Computed values

crystal; space group; case; functional; remark; result
TiBaO3; P4mm, tetragonal; tetragonal perovskite structure, in tension along [110], other stresses relaxed; r2SCAN meta-GGA; in r2SCAN the structure is unstable, or nearly so, even before it's strained; "ΔV/V_0 at 30% tensile strain 19.9 %; ΔV/V_0 at 32.5% tensile strain 22.2 %; ΔV/V_0 at 35% tensile strain 24.6 %; ΔV/V_0 at 37.5% tensile strain 27.0 %; ΔV/V_0 at 40% tensile strain 29.1 %; ΔV/V_0 at 42.5% tensile strain 31.7 %"
Al; Fm-3m, cubic; compression ∥ [110], all other σ_ij = 0; r2SCAN meta-GGA; past the first instability in r2SCAN; "change in volume when compressed to 14% strain -5.9 %; change in volume when compressed to 16% strain -6.7 %; change in volume when compressed to 18% strain -7.4 %; change in volume when compressed to 20% strain -8.0 %; change in volume when compressed to 22% strain -8.6 %; change in volume when compressed to 24% strain -9.1 %"